GGA-PBEsol run on ZrTaC (P2/m) finished: volume = 15.1 Å³ per atom
r²SCAN run on Mg4In5Ga (P-1), neutral In-on-Mg antisite (next to 1 Ga, 8 In and 3 Mg), 30-atom cell finished: mean outward shift of the defect site's first shell of neighbours = 0.034 Å, largest shift of a host atom = 0.109 Å
HSE run on ScCu2Si (Cmcm), Sn substituting for Si, 1 in 8 (remark: doubtful: it includes the strain energy of another functional's geometry) finished: substitution energy = 0.69 eV
r²SCAN run on Sr5Au2Sn5 (C2/m) finished: density of states within about 0.4 eV of the Fermi level = 0.496 states/eV per atom